First-principles data

Compound & Symmetry & Theory & DOS near EF (about ±0.2 eV) [states/eV per atom] & Drude ħω_p (rms average over x, y and z) [eV] & Basal-plane Drude plasma energy ħω_p [eV] & c-axis Drude plasma frequency [eV] & ρ × λ (directional average) [10⁻¹⁶ Ω m²] & (ρλ)_ab [10⁻¹⁶ Ω m²] \\
\hline
trigonal Pd3AuSn2 intermetallic & P-3m1 & r²SCAN & 0.350 & 6.254 & 6.712 & 5.219 & 11.22 & 9.827 \\